formula; theory; remark; intrinsic activation energy of the surface step, from the adsorbed reactant [eV]; transition-state level on the energy profile, with the gas-phase reactant as zero [eV]
bond scission of adsorbed MoOCl₄ that gives MoOCl₃* and Cl* on molybdenum (110); r2SCAN+rVV10//rev-vdW-DF2; "the same calculation in rev-vdW-DF2 missed its lab check; the saddle has no imaginary mode on a rigid slab; it probably has a faster way to split; the saddle is mainly another motion than the bond's breaking"; 0.00; -6.80